Q: What does r2SCAN give for H interstitial near the amorphous Al$_2$O$_3$/amorphous SiO$_2$ interface (2.6 Å into the amorphous Al2O3 from interface 1, bonded to 1 O at charge +1, bonded to 2 Al at charge -1, Fermi level at the VBM of amorphous Al2O3, against H2 molecules) (remark: one site in one model; its depth differs with its charge; not checked against measurements)?
A: The E^f (q = -1) is 3.15 eV.

Q: What does RPBE//rev-vdW-DF2 give for CH$_3$CH(CH$_3$)O on the Si/Ti-terminated (0001) surface of Ti$_5$Si$_3$ (remark: the same calculation in rev-vdW-DF2 missed its lab check; the program warned about an electronic state)?
A: The ΔE$_f$ (vs. CH$_4$(g), H$_2$O(g), H$_2$(g)) is 0.94 eV.